compound & space group & system & method & remark & highest zone-center phonon frequency [cm⁻¹] \\
\hline
Be8Ta3Ti & Fmmm & - & DFT (PBEsol) & without LO-TO splitting & 723 \\
C$_{6}$H$_{2}$F$_{4}$O$_{2}$ & P2$_{1}$/c & +3% (010) biaxial strain & r2SCAN+D3(BJ) & doubtful; without LO-TO splitting & 3495 \\
Pb$_{2}$SnNb$_{3}$O$_{9}$ & Cmmm & - & MACE-MPA-0 (machine-learned potential) & without LO-TO splitting & 492 \\
BaCrF$_{6}$ & Fm-3m & - & MACE-MPA-0 (machine-learned potential) & without LO-TO splitting & 533 \\
ordered Ba$_{0.5}$Sr$_{0.5}$O & P-6m2 & under uniaxial strain of +1% in the [11-20] direction & DFT (PBEsol) & without LO-TO splitting & 447 \\
In5PBi2Sb2 & I-4m2 & - & MACE-MPA-0 (machine-learned potential) & without LO-TO splitting & 265 \\
Zr$_{2}$RuGe$_{2}$ & P4/mbm & - & PET-OMat-S (machine-learned potential) & without LO-TO splitting & 274 \\
LiMgPtAs & F-43m & - & DFT (PBEsol) & without LO-TO splitting & 339 \\
Ba$_{2}$PdAu$_{3}$Ga$_{4}$ & P-4m2 & - & hybrid DFT (HSE06) & without LO-TO splitting & 180 \\
BeCd$_{5}$Se$_{6}$ & P3m1 & - & SevenNet-l3i5 (machine-learned potential) & without LO-TO splitting & 494 \\
InAl3As3Bi & Amm2 & - & SevenNet-l3i5 (machine-learned potential) & without LO-TO splitting & 319 \\
Sr2UZnO6 & Fm-3m & - & DFT (r2SCAN) & without LO-TO splitting & 793 \\